Calculated properties

r²SCAN predicts that K3AuS2 (space group R-3c) has a BTE-calculated LTC along the a axis at 300 K using r2SCAN of 1.44 W/m-K, a lattice thermal conductivity along the b axis at 300 K (BTE, r2SCAN) of 1.44 W/m-K, a c-axis κ_lat at 300 K from first-principles Boltzmann transport (r²SCAN) of 1.96 W/m-K, a phonon mean free path at which the normalized cumulative κL reaches 0.5 (BTE with r2SCAN, T = 300 K) of 27.0 nm, a κL (avg., isotopically pure, 300 K, r2SCAN-BTE) of 1.62 W/m-K and a four-phonon contribution to the total scattering rate of heat-carrying phonons at 300 K (BTE, r2SCAN) of 9.7 %.